DFT results

RPBE predicts that Zn-for-Ni substitution at the Σ9 (221)[1-10] STGB of CsCl-type NiAl (1 solute atom per 0.74 nm²) (remark: not checked against measurements) has an energy change on moving the solute from a substitutional site in bulk NiAl to the most stable segregation site of -0.72 eV.
DFT-r2SCAN gives substitutional W_Ni at the coincidence boundary between NiAl (110) and N-terminated wz-AlN (000-1) (solute on the most open Ni site, one per 0.93 nm², 8:11 cell match, 12.4° rotation, AlN strain 3.7% and -2.7%) (remark: not checked against measurements; an idealized interface, with no sites tried inside the AlN) a solute segregation energy, referenced to a substitutional site in bulk NiAl (negative values favour segregation) of 0.08 eV.